First-principles data

[r²SCAN] AgSn4Sb5 (space group No. 139), substitutional Zn impurity at the Sn site (site 2 of 2), on 1 of 20 sublattice sites (remark: doubtful: the cells may differ in a second way, such as a distortion that only some of them made, so their differences needn't come from the stated change): a = 4.301 Å, length of lattice vector c = 29.96 Å, lattice volume change on a per-atom basis = -0.429 %
[r²SCAN+D3(BJ)] PtBr2I2 (space group No. 12), substitutional S impurity at the Br site, on 1 of 10 sublattice sites: substitution energy = 1.72 eV
[LDA] BaMg2AgGe (space group I4mm): density of states within about 0.4 eV of the Fermi energy = 0.444 states/eV per atom
[HSE] Mo3Ir (space group No. 223), substitutional Hf impurity at the Mo site, Hf doping level: 8.33% (remark: doubtful): density of states within about 0.4 eV of the Fermi energy = 0.843 states/eV per atom
[GGA-PBEsol] GaNbO4 (space group No. 12), substitutional Zn impurity at the Ga site, Zn doping level: 25%: net magnetic moment of the simulation cell (spin only) = 0.987 μ_B, max. atomic spin moment m_s = 0.206 μ_B
[GGA-PBEsol] Sc2CuGe2 (space group No. 12): density of states within about 0.4 eV of the Fermi energy = 0.569 states/eV per atom
[GGA-PBEsol] CoPt2Ni9 (space group No. 123), substitutional Ga impurity at the Pt site, on 1 of 8 sublattice sites: density of states within about 0.4 eV of the Fermi energy = 1.407 states/eV per atom, DOS spin polarization near E_F = -56.26 %, net magnetic moment of the simulation cell (spin only) = 31.34 μ_B, max. atomic spin moment m_s = 1.848 μ_B
[GGA-PBEsol] TaNi6Cu5(001) surface (space group No. 10), 12.2 Å thick layer: surface energy γ = 1.93 J/m²